Calculated properties

## triclinic TaV₅Nb [P1̄]
hybrid DFT (HSE06) results
formation energy from the elements: 0.0 eV/atom

## GaAlSb2 [C222]
r2SCAN+SOC results
near-Fermi-level density of states (DOS, window half-width ≈ 0.4 eV): 0.345 states/eV per atom

## Ba2Pt3 [Cmce]
DFT (r2SCAN) results
formation energy from the elements: -0.9 eV/atom

## orthorhombic ZrRhP [Pnma], Au_Rh, substituted fraction x = 1/8
DFT (LDA) results
near-Fermi-level density of states (DOS, window half-width ≈ 0.4 eV): 0.417 states/eV per atom

## tetragonal ordered Hf₀.₅Ti₀.₅Ga [P4/mmm]
hybrid DFT (HSE06) results
near-Fermi-level density of states (DOS, window half-width ≈ 0.4 eV): 0.476 states/eV per atom

## Sr2Ag4GaSn3 [C222], Na substituting for Sr, 1 in 6
DFT-PBEsol results
near-Fermi-level density of states (DOS, window half-width ≈ 0.4 eV): 0.465 states/eV per atom

## tetragonal PtRu₃Al₄ [P4/mmm]
MVS results
near-Fermi-level density of states (DOS, window half-width ≈ 0.4 eV): 0.548 states/eV per atom

## orthorhombic BaMgTe₂O₇ [Ama2], Bi_Te (4-fold site), substituted fraction x = 1/12
DFT-PBEsol results
remark: doubtful: the cell isn't fully relaxed
total magnetization of the cell: 0.819 Bohr magnetons
maximum local spin moment: 0.117 Bohr magnetons

## tetragonal Rh₄InSn₆ [I4̄2m], (001) surface, 14.5 Å thick film
hybrid DFT (HSE06) results
theoretical VBM–CBM gap: 0.0 eV

## orthorhombic V₂O₅ [Pmmn], P_O (2-fold site), substituted fraction x = 1/20
vdW-DF-C09 results
total magnetization of the cell: 2.996 Bohr magnetons
maximum local spin moment: 1.260 Bohr magnetons

## tetragonal SnSi₂Ge₃ [P4̄m2], C_Ge (site 2 of 4), substituted fraction x = 1/12
DFT (r2SCAN) results
theoretical energy gap between occupied and unoccupied states: 0.000 eV

## Lu2Cu2In [P4/mbm], (101) surface, 9.8 Å film
AM05 results
remark: doubtful: it includes the strain energy of another functional's geometry
surface energy: 1.6 J m⁻²

## rhombohedral B₄PAs₂Sb [R3m], (112̄0) surface, 3.4 Å thick film
hybrid DFT (HSE06) results
theoretical smallest valence-to-conduction band gap at the same k-point: 2.177 eV

## hexagonal Zr₆VSb₂ [P6̄2m]
MACE-MPA-0 (machine-learned potential) results
arithmetic mean of the Voigt and Reuss shear moduli: 49.85 GPa
polycrystalline Young's modulus (Hill): 129.0 GPa
single-crystal elastic constant C11: 163.8 GPa
single-crystal elastic constant C12: 77.19 GPa
single-crystal elastic constant C13: 78.45 GPa
single-crystal elastic constant C33: 143.3 GPa

## rhombohedral LaYO₃ [R3̄]
MACE-MPA-0 (machine-learned potential) results
V/N: 16 Å3/atom

## NiCu3Al6 [P3m1]
MS-PBEl results
near-Fermi-level density of states (DOS, window half-width ≈ 0.2 eV): 0.263 states/eV per atom